Computed values

| crystal | case | theory | remark | result |
|---|---|---|---|---|
| the gas-phase dissociation ScCl3(AsH3)⁻ → ScCl2(AsH3)⁻ (as loosely held pieces) + Cl | - | ωB97M-V//ωB97X-D3(BJ) | not checked against measurements | ΔE of dissociation at 0 K 5.40 eV |
| the reaction SiH3N(CH3)2* → SiH2N(CH3)2* + H* on Si-terminated TaSi2(10-12) precovered with 7.9 CH3 per nm² | 1.53 nm² cell | harmonic transition-state theory on optB88-vdW//rev-vdW-DF2 | the same calculation in rev-vdW-DF2 missed its lab check on clean surfaces' barriers; the layer has a lower arrangement that the search missed; the surface itself rearranges; may be too fast, as any rise to the separated fragments isn't counted | log10 of the reactive sticking probability at 300 °C, assuming no blocking by the layer -11.1 |